Computed values

Formula  Space group  Case  Functional  Remark  Result
wurtzite GaN  P63mc  B on Ga's site next to a vacancy of N, charge +3, Cs symmetry, local vibrational mode: the 3rd highest of 9, mostly of atoms other than the defect's B  HSE06 at r²SCAN's lattice  -  harmonic vibrational frequency 823 cm⁻¹
Σ = 13 (510)[001] symmetrical tilt grain boundary decorated with tantalum in face-centred cubic Cu  -  substituting for Cu, 1.02 solute atoms per nm²  LAK + Landauer transport  the same calculation in r2SCAN missed its lab check on pure metals' clean boundaries; may not be converged  segregation-induced change in GB specific resistance 0.172 fΩ m²; ASR (area-specific resistance) 0.287 fΩ m²; mean reflection coefficient for electrons 24.4 %; area-normalised Landauer conductance, G/A 0.8508 ×10¹⁵ S/m²
Ge dangling bond backed by two O and one Ge near the GeO2/Ge(001) interface (model 2)  -  1.1 Å into the amorphous GeO2 from interface 1, total charge 0, reaction: Ge• + NH3 → Ge-NH2 + H  RPBE  one path at one site in one model; the bonds that change differ from those named; the released atom ends up bonded, not free; a carrier stays in the bands, so the reacting atoms have another charge; not checked against measurements  activation energy of the forward reaction 1.49 eV; backward barrier 1.00 eV; reaction energy, ΔE 0.48 eV
O vacancy with added H and F near the interface of Si4O5N2 on Si(001)  -  0.3 Å into the amorphous Si4O5N2 from interface 1  HSE  one site in one model; its depth differs with its charge; not checked against measurements  passivation reaction energy (negative if exothermic) exchanging atoms with H2 molecules and F2 molecules at a Fermi level at mid-gap of Si -4.67 eV; passivation reaction energy (negative if exothermic) from HF (Fermi level at mid-gap of Si) -1.76 eV
a-InZnO (In:Zn = 1:5)  -  O atom (neighbours Zn at 1.93 Å (which has 4 O), Zn at 1.96 Å (4 O), Zn at 1.99 Å (4 O), Zn at 2.28 Å (4 O)), defect-free, quenched sample 4, 1 eV broadening, energy scale calibrated to ZnO's measured peak  r²SCAN with half a core hole  not checked against measurements; a learned potential made the glass  O K-edge XANES peak height (absolute cross section, peak 1 of 3) 1.26 Mb; O K-edge absorption cross section at the 2nd of 3 peaks 0.70 Mb; absolute height of the 3rd of 3 oxygen K-edge absorption peaks 0.64 Mb
α-cristobalite SiO2(101) with a single-silanol density of 4.9 nm⁻²  -  band of the antisymmetric C-H stretch of CH3 bonded to C (6 modes per cell) at the reacting site after the step O-HfCl3* + tBuOH → O-HfCl2(OtBu)* + HCl (earlier: HfCl4 binds at O-H and loses Cl as HCl), 1.6 nm² cell  GGA-PBEsol  the product may have lower forms  mean internuclear distance r of the bonds taking part in the stretch 1.104 Å
ZrN  Fm-3m, cubic  Si replacing N at the metal-centered coherent twin boundary (cations on the twin plane), (111),  r²SCAN  -  Bader charge on Si at the site closest to the fault plane -1.68 e; d_NN(Si), site closest to fault plane 2.444 Å; silicon Bader net charge away from the fault (bulk-like site) -1.73 e; nearest-neighbor distance of Si far from the fault 2.437 Å; relaxation volume far from the fault 13.8 Å^3
a-GaZnO (Ga:Zn = 1:1)  -  Ga atom (bonded to 4 O; 3.15 Å from the defect) at interstitial H (charge +1; as a hydroxyl; nearest metals Zn at 2.4 Å, Ga at 2.4 Å, Zn at 2.4 Å, Ga at 2.6 Å and Zn at 3.0 Å)  LAK on r²SCAN geometries  such values missed their lab check; a learned potential made the glass  quadrupole interaction constant C_Q of the ⁷¹Ga nucleus -10.1 MHz
reaction Al(CH3CH(CH2)CH3)2(MeCp)* → Al(CH3CH(CH2)CH3)(MeCp)* + CH3CH(CH2)CH3* on Al-terminated D023-ZrAl3(110)  -  -  r²SCAN+rVV10//rev-vdW-DF2  this method puts whole depositions too far uphill  surface reaction energy ΔE, each adsorbate in its own cell -0.54 eV
reaction Ni(Me-amd)2* → Ni(CH3NC(CH3)NCH2)(Me-amd)* + H* on Al/Ni-terminated NiAl(110) precovered with 2.4 Me-amd per nm²  -  1.64 nm² cell, Me-amd: N,N'-dimethylacetamidinate  optB88-vdW//rev-vdW-DF2  the same calculation in rev-vdW-DF2 missed its lab check on clean surfaces' barriers; an adsorbed state may be short-lived  forward barrier E_a,fwd, referenced to the adsorbed reactant 1.36 eV
cubic Sc2O3  -  Au dopant on a Sc site, on the 24d site with 6 O neighbours at a mean 2.12 Å  HSE  spin-orbit coupling matters here, and is left out; less sure for a partly filled d or f shell; a charge may not be stable; the carriers may be the host's own; the host's gap may be too narrow  ε(+2/+1) − E_v 1.09 eV; E_c − ε(+2/+1) 4.62 eV
boundary diffusion of Hf in hcp Ru along the (10-12)[1-210] symmetric tilt boundary  -  -  GGA-PBEsol  the same calculation in r2SCAN missed its lab check  migration barrier of the Hf_Ru–V_Ru complex in the [1-210] direction 2.56 eV; migration barrier of the Hf_Ru–V_Ru complex in the [10-1-1] direction 3.64 eV
oxidation of Si(OH)3-GeH3 (cluster model of SiGe) at the Si-Ge bond by CH₃CO₃H in the presence of HF in water  -  3 further explicit waters, etchant at 1 mol/L, its parts already together, multistep oxidation  LC-ωPBE-D3(BJ)/SMD//B3LYP-D4  this method missed its lab check; the change with temperature is unreliable; ωB97M-V's barriers for Ge and SiGe are far above those from measured etch rates  log10 of the reaction rate per bond in 1/s from the Eyring equation at 80 °C with the preassociated etchant complex at 1 M -3.7
hydroxylated α-Al2O3 (0001) with a bridging OH density of 15.3 nm⁻²  -  reaction O-H* + Al2Cl6 → O-Al2Cl5* + HCl (first ligand exchange), 1.37 nm² cell  r²SCAN+rVV10  so low a frequency is only rough  TS imaginary frequency (lower bound) 105 cm⁻¹
Co2Si  Pnma, orthorhombic  randomly distributed O interstitials, 12.0 per 100 lattice sites, begun with parallel moments  r²SCAN on PBEsol geometries  any ferromagnetism of this host is weak, and may not be real; this functional tends to overestimate metals' moments  average magnitude of the atomic magnetic moments 0.64 μ_B; largest absolute magnetic moment on any atom 1.58 μ_B
Si-I  -  substitutional In adjacent to substitutional Te, charge 0, spin 1/2, about C3v symmetry, nucleus: Si with 4 Si at 2.36 Å, 4.27 Å from the atom with the most spin, mean of 3 alike  HSE  the cell is far too small for this state; rough, as it's sensitive to the k-mesh; the isotropic part lacks core polarization  isotropic hyperfine constant a(²⁹Si) -14.0 MHz; b(²⁹Si) (A∥ = a + 2b) 0.10 MHz
vacancy-compensated Ba-doped Hf0.5Zr0.5O2 in the antipolar Pbca structure, 6.25% Ba on cation sites, 3.12% V_O on O sites  -  clamped to the polar phase's (001) plane at 0% biaxial strain, in its own lowest orientation, one quasi-random Hf15Zr15Ba2O62 cell  r²SCAN+rVV10  not checked against measurements  energy relative to the polar orthorhombic Pca2_1 film -24.8 meV per formula unit
the reaction Mo(acac)3* → Mo(CH3C(O)CC(CH3)O)(acac)2* + H* on Mo(110) precovered with 3.4 C2H5 per nm²  -  1.75 nm² cell, acac: acetylacetonate  r²SCAN+rVV10//rev-vdW-DF2  the same calculation in rev-vdW-DF2 missed its lab check on clean surfaces' barriers  forward barrier E_a,fwd, referenced to the adsorbed reactant 0.22 eV; transition-state energy referenced to the vapor-phase reactant -3.83 eV; transition-state energy relative to that on the clean surface, both referenced to the gas phase 2.58 eV
MoSi2  I4/mmm, tetragonal  O bound to the Mo vacancy  r²SCAN  not checked against measurements  log₁₀ c_v for 50% O trapping at 100 °C (c_v in vacancies per host atom) -47.3; log₁₀ c_v for 50% O trapping at 400 °C (c_v in vacancies per host atom) -26.7; log₁₀ c_v for 50% O trapping at 800 °C (c_v in vacancies per host atom) -17.1
a (110) superlattice of perovskite BaTiO3 and BaZrO3  -  2 and 2 cation planes in turn, stress-free, space group Pma2, pseudocubic axes a ≤ b  GGA-PBEsol  not checked against measurements  mean Ti polar displacement along the a axis 0.000 Å; mean Ti polar displacement along the b axis 0.000 Å; mean polar displacement Δ_Ti along c 0.193 Å
ordered In0.125Al0.875N  Cm, monoclinic  Ir dopant on an In site, an ordered alloy  HSE  spin-orbit coupling matters here, and is left out; less sure for a partly filled d or f shell; the host's gap may be too narrow  ε(−1/−2) − E_v 4.13 eV; E_c − ε(−1/−2) 0.41 eV
In-Ga-Zn oxide (amorphous, 2:3:1 metal atomic ratio)  -  Ga atom (bonded to 4 O; 3.51 Å from the defect) at interstitial H (charge +1; as a hydroxyl; nearest metals In at 2.5 Å, In at 2.6 Å, In at 2.8 Å, In at 2.9 Å and Ga at 3.1 Å)  HSE06 on r²SCAN geometries  such values missed their lab check; a learned potential made the glass  quadrupole interaction constant C_Q of the ⁷¹Ga nucleus 12.1 MHz
MgZn3Se4  P-43m  Bi on Mg's site, an ordered alloy  r²SCAN  this charge state isn't settled  bismuth Bader net charge at a total defect charge of +2 1.11 e
adsorbate-free Ir(111)  -  band of the C-C stretch of CH bonded to two C and Pt (the 2nd highest in wavenumber of 3 such; one mode per cell) at the reacting site after the step Pt(MeCp)Me3 → C9H15Pt* + H* (Pt(MeCp)Me3 dissociates at a C-H bond of the ring's methyl), 1.0 nm² cell  rev-vdW-DF2  not checked against measurements; the product may have lower forms  infrared band strength per cell for out-of-plane polarisation 3.1 km/mol
dissociation of adsorbed CHCHCHCHCHCHO into adsorbed CHCHCCHCHCHO and H on Rh(100)  -  -  harmonic transition-state theory on optB88-vdW//rev-vdW-DF2  the same calculation in rev-vdW-DF2 missed its lab check on barriers  log10 of the forward rate coefficient in s⁻¹ at 200 °C 8.0; log10 of the forward rate coefficient in s⁻¹ at 300 °C 8.9; log10 of the forward rate coefficient in s⁻¹ at 400 °C 9.5; log₁₀(k_−1/s⁻¹), reverse step, per site with θ = 1 for each reacting adsorbate, T = 300 °C 7.0
the aqueous cleavage of the Si-H bond of Si-H on the dimer of a nine-atom cage cut from Si(100) and capped with H (a cluster model of silicon) by F⁻ with NH4⁺  -  3 further explicit waters, etchant at 1 mol/L, its parts already together, associative path  ωB97M-V/C-PCM//B3LYP-D4  this method missed its lab check  maximum Gibbs energy rise from the reactants or any minimum to a later transition state at 25 °C 121.4 kJ mol⁻¹; log10 of the reaction rate per bond in 1/s from the Eyring equation at 25 °C with the preassociated etchant complex at 1 M -8.5
rhombohedral perovskite AlLaO3  -  N dopant on an O site adjacent to an O vacancy, charge +3, atom: O with 1 N at 1.64 Å, 1 Al at 1.84 Å and 3 La at 2.43 to 3.23 Å, 1.6 Å from the defect  HSE06 ΔSCF on r²SCAN geometries  such values missed their lab check  O 1s core-level shift (CLS) referenced to the ideal bulk crystal 2.31 eV
amorphous In-Ga oxide (In:Ga = 2:1)  -  O atom (neighbours Ga at 1.81 Å (which has 4 O), Ga at 1.90 Å (4 O), In at 2.13 Å (6 O); 3.4 Å from the defect) at an O vacancy (charge 0; the missing O was bonded to 1 In and 2 Ga; nearest metals In at 1.5 Å, Ga at 1.9 Å, In at 3.2 Å, Ga at 3.2 Å and Ga at 3.4 Å)  r²SCAN ΔSCF  not checked against measurements; a learned potential made the glass; includes a lasting rearrangement of the glass  XPS chemical shift ΔE_b of the O 1s level relative to its mean in the defect-free film 0.27 eV
(001)-oriented polar orthorhombic Hf0.5Zr0.5O2 (space group Pca2_1) between short-circuited titanium-terminated TiN(111) electrodes  -  8 cation planes thick, ordered alloy, rock-salt TiN strained to fit the film, abrupt single-domain model, polarization counted from cubic fluorite, with Nb in place of the metal of the electrode's first plane at its top interface, at the top electrode  TASK on r²SCAN+rVV10 geometries  the same calculation in r2SCAN+rVV10 missed its lab check; includes any change in the interface's bonding  ferroelectric modulation of the electron barrier height (polarisation away from minus towards the electrode) -0.93 eV
HCl-mediated Hf–O bond scission in the HfO2 model cluster Hf(OH)F2-OHf(OH)3 in water  -  3 further explicit waters, etchant at 1 mol/L, its parts already together, a path on which the metal first binds the new group  LC-ωPBE-D3(BJ)/SMD//B3LYP-D4  this method missed its lab check; the change with temperature is unreliable; the metal has fewer neighbors than in many solids, so may react far more easily than its film; the metal may hold too few waters; ωB97M-V's barriers on metals are below measured ones; forms with a further bridge, which can be much lower, were left out  log10 of the reaction rate per bond in 1/s from the Eyring equation at 80 °C with the preassociated etchant complex at 1 M 2.7
amorphous In-Ga oxide (In:Ga = 1:2)  -  O atom (bonded to 2 In and 1 Ga; 2.89 Å from the defect) at interstitial H (charge -1; as H on metal; nearest metals Ga at 1.7 Å, In at 1.9 Å, Ga at 3.1 Å, Ga at 3.2 Å and In at 3.2 Å)  r²SCAN  not checked against measurements; a learned potential made the glass; usually not the lowest form at this charge; includes a lasting rearrangement of the glass; without the cell's charged background, about 0.2 eV higher per unit of positive charge; with the core hole its sign may differ  ΔE_B(O 1s, initial state) with respect to the pristine-film O average -0.77 eV; initial-state oxygen 1s core-electron binding energy minus that of the same atom without the defect -0.04 eV
the gas-phase dissociative ionization e⁻ + Te(NH2)(OtBu) → Te(NH2) + OtBu⁺ (rearranged) + 2 e⁻  -  -  ωB97M-V//ωB97X-D3(BJ)  not checked against measurements  thermochemical reaction threshold ΔE(0 K) 8.17 eV